Computed values

LiZrPdIn [P-43m] / DFT-r2SCAN / near-Fermi-level density of states (DOS, window half-width ≈ 0.4 eV) 0.290 states/eV per atom
NaLa₂TlSe₄ [P2/m, monoclinic] / DFT-r2SCAN / orientationally averaged effective hole mass (harmonic average) 0.368 mₑ
ScPt₂Au [P4/mmm, tetragonal] / PET-OMAD-S (machine-learned potential) / ΔHf -0.94 eV/atom
barium digermanide [P6/mmm, hexagonal] / DFT-HSE06 (remark: doubtful: it includes the strain energy of another functional's geometry) / E − E(I41/amd) 50.94 meV per atom
MgZnSiAl₂ [I4mm, tetragonal] / r2SCAN+SOC / ΔHf 0.01 eV/atom
Ba₂Fe₂OSe₂Cl₂ [I4/mmm, tetragonal] / DFT-PBEsol / ΔHf -1.41 eV/atom
BaMg₄GeSi₂ [P4/mmm, tetragonal] / DFT-PBEsol / near-Fermi-level density of states (DOS, window half-width ≈ 0.2 eV) 0.189 states/eV per atom / arithmetic mean of the Voigt and Reuss shear moduli 43.25 GPa / Young's modulus (Voigt–Reuss–Hill average) 102.3 GPa / elastic stiffness constant C11 109.3 GPa / elastic stiffness constant C12 24.61 GPa / elastic stiffness constant C13 28.09 GPa
Ca₃Al₃Sn₂NbO₁₄ [P321, trigonal] / DFT-PBEsol / mean atomic volume 12.6 Å^3/atom
Nb₅Cd₂ [I4/mmm, tetragonal] / WC / near-Fermi-level density of states (DOS, window half-width ≈ 0.2 eV) 0.853 states/eV per atom
LaPt₂As [I4̄2d, tetragonal] / DFT-HSE06 (remark: doubtful: the gap is so narrow that the bands may be crossed or inverted) / calculated Eg (direct) 0.431 eV
CdOsBr₆ [R3̄, rhombohedral] / vdW-DF-cx / near-Fermi-level density of states (DOS, window half-width ≈ 0.2 eV) 0.843 states/eV per atom
LaZn₂Si₂N [P4/mmm, tetragonal] / DFT-r2SCAN / near-Fermi-level density of states (DOS, window half-width ≈ 0.4 eV) 0.400 states/eV per atom